We ran DFT (r2SCAN) on HfHg2 (Fd-3m) and found that its density of states within about 0.2 eV of the Fermi energy is 0.957 states/eV per atom.
We ran MACE-MPA-0 (machine-learned potential) on hexagonal Ca3Ag3PAs2 (P-6, No. 174) ((0001) in-plane biaxial strain of +1.2%) and found that its volume is 21.7 A^3/atom.
When Ba2HfPbO6 (P4/mmm) (+1.5% uniaxial strain along [100]) is calculated with DFT (r2SCAN), the calculated E_g (direct) is 0.808 eV.
When trigonal ordered Mg0.5Zn0.5O (P3m1, No. 156) (-3% [0001] uniaxial strain) is calculated with DFT-PBE (remark: without LO-TO splitting), the highest-frequency Γ mode without LO–TO splitting is 518 cm⁻¹.
We ran PET-OMat-S (machine-learned potential) on rhombohedral WTi3C4 (R-3m, No. 166) (+2% biaxial strain in (0001), no Poisson relaxation) and found that its energy difference ΔE with respect to the unstrained lattice is 16.49 meV per atom and its average in-plane stress (tensile positive) is 12.40 GPa.
When In2GaAlO6 (R3) (+2% uniaxial strain along [0001]) is calculated with revPBE, the hole eff. mass (directional harmonic avg.) is 1.642 m0.
We ran DFT-PBE on hexagonal NaSrP (P-62m, No. 189) ((0001) in-plane biaxial strain of +0.5%) and found that its calculated bandgap is 1.19 eV.
When orthorhombic TlGaTi2S6 (Pmm2, No. 25) (-1% [100] uniaxial strain) is calculated with DFT-PBEsol, the energy difference ΔE with respect to the unstrained lattice is 0.552 meV per atom and the uniaxial stress σ (positive in tension) is -0.807 GPa.
When hexagonal BaTaIr6Si4 (P6/mmm, No. 191) is calculated with DFT (r2SCAN) (remark: doubtful), the density of states within about 0.4 eV of the Fermi energy is 0.544 states/eV per atom.
We ran PBE+D3(BJ) on RbNaHI (P4mm) (-1% uniaxial strain along [001]) and found that its energy difference ΔE with respect to the unstrained lattice is 0.410 meV per atom and its uniaxial stress σ (positive in tension) is -0.298 GPa.
We ran r²SCAN+rVV10 on B11 ZrAg (P4/nmm) and found that its density of states within about 0.2 eV of the Fermi energy is 0.542 states/eV per atom and its mean Fermi velocity ⟨v_F⟩ is 4.848 10⁵ m/s.
When beta′-TaRu is calculated with RPBE (remark: without LO-TO splitting), the highest-frequency Γ mode without LO–TO splitting is 144 cm⁻¹.